amorphous InGaZnO4, O atom (neighbours In at 2.10 Å (which has 5 O), In at 2.12 Å (5 O), In at 2.13 Å (5 O); 2.85 Å from the defect) at an O vacancy (charge +2; the missing O was bonded to 1 In, 1 Ga and 1 Zn; nearest metals Zn at 2.3 Å, In at 2.6 Å, Ga at 2.7 Å, Zn at 3.2 Å and In at 3.4 Å)
functional: r²SCAN
remark: not checked against measurements; a learned potential made the glass; without the cell's charged background, about 0.2 eV higher per unit of positive charge; with the core hole its sign may differ
O 1s binding energy shift in the initial-state approximation, relative to the O mean in the pristine film: 0.23 eV
initial-state O 1s core-level binding energy shift relative to the same atom in the defect-free structure: 0.62 eV

amorphous In-Ga-Zn oxide (In:Ga:Zn = 2:1:1), O atom (bonded to 2 In and 1 Zn; 3.28 Å from the defect) at an O vacancy holding two H (charge +2; as one H on metal and a hydroxyl; the missing O was bonded to 1 In, 1 Ga and 2 Zn; nearest metals In at 1.8 Å, Zn at 2.0 Å, Zn at 2.2 Å, Ga at 2.4 Å and Zn at 3.6 Å)
functional: r²SCAN
remark: not checked against measurements; a learned potential made the glass; without the cell's charged background, about 0.2 eV higher per unit of positive charge; with the core hole its sign may differ
O 1s binding energy shift in the initial-state approximation, relative to the O mean in the pristine film: -0.24 eV
initial-state O 1s core-level binding energy shift relative to the same atom in the defect-free structure: 0.23 eV

In-Ga-Zn oxide (amorphous, 4:1:1 metal atomic ratio), O atom (bonded to 2 In and 1 Ga; 3.47 Å from the defect) at an O vacancy (charge 0; the missing O was bonded to 2 In and 1 Ga; nearest metals In at 1.6 Å, In at 1.8 Å, Ga at 2.8 Å, In at 3.2 Å and In at 3.9 Å)
functional: r²SCAN
remark: not checked against measurements; a learned potential made the glass; includes a lasting rearrangement of the glass; with the core hole its sign may differ
O 1s binding energy shift in the initial-state approximation, relative to the O mean in the pristine film: -0.30 eV
initial-state O 1s core-level binding energy shift relative to the same atom in the defect-free structure: -0.35 eV